DFT results

DFT-r2SCAN gives Hf2FeCo (P4/mmm) a volume of 15.7 Å³/atom.

DFT-r2SCAN gives ZrCrSi (I4/mmm, No. 139) an energy of formation of -0.64 eV/atom.

DFT-r2SCAN predicts that BaB₂TeO₆ (R3̄, No. 148) has an energy above hull of 136 meV/atom, a cohesive energy of 5.62 eV/atom, a density of 4.59 g/cm³ and a formation energy with spin-orbit coupling of -2.236 eV/atom.

DFT-r2SCAN gives RhPdAuSn (Pmmm, No. 47) a plasma frequency of 2.55 eV, a rms Fermi velocity of 3.60 ×10⁵ m/s, a resistivity times mean free path of 30.3 ×10⁻¹⁶ Ω m², a lowest plasma frequency of 2.20 eV, a highest plasma frequency of 2.74 eV and a resistivity times mean free path along best axis of 28.7 ×10⁻¹⁶ Ω m².

r2SCAN+rVV10 predicts that TlReOBr4 (C2/m) has a plasma frequency of 2.01 eV, a rms Fermi velocity of 7.62 ×10⁵ m/s, a resistivity times mean free path of 92.9 ×10⁻¹⁶ Ω m², a lowest plasma frequency of 0.09 eV, a highest plasma frequency of 3.47 eV and a resistivity times mean free path along best axis of 31.0 ×10⁻¹⁶ Ω m².

DFT-r2SCAN gives Ca₂NiZn₃Ge₄ (P4̄m2, No. 115) a plasma frequency of 4.82 eV, a rms Fermi velocity of 6.59 ×10⁵ m/s, a resistivity times mean free path of 15.1 ×10⁻¹⁶ Ω m², a lowest plasma frequency of 3.73 eV, a highest plasma frequency of 5.29 eV and a resistivity times mean free path along best axis of 13.0 ×10⁻¹⁶ Ω m².

DFT-r2SCAN predicts that Sc₄NiRh₂Pd (R3̄m, No. 166) has a volume of 16.7 Å³/atom.

DFT-r2SCAN predicts that Pt₆InAs (P4/mmm, No. 123) has a resistivity times mean free path along worst axis of 20.2 ×10⁻¹⁶ Ω m².

DFT-HSE06 predicts that Ba₂Cu₄Te₄O₁₁Cl₄ (P1̄, No. 2) has a sizes of the largest moments within atomic spheres (Cu) of 0.76 μB.

r2SCAN+rVV10 predicts that Rb2CaI2Br2 (I4/mmm) has a mean electron mass of 0.38 m_e.

DFT-r2SCAN gives Ta₅Ga₂Sn (Fmmm, No. 69) a states at Fermi level with spin-orbit coupling of 0.65 per eV per atom.

r2SCAN+rVV10 gives Zr₃Te₂ (I4/mmm, No. 139) a states at the Fermi level of 0.37 per eV per atom.